Mn2O3 (P-1): calculated and measured properties

### Band gap
| source | value | notes |
|---|---|---|
| r2SCAN+U | 1.18 eV | calculated |
| HSE06 hybrid DFT | 2.51 eV | calculated |
| lab | 0.45 eV | ζ, perovskite, direct |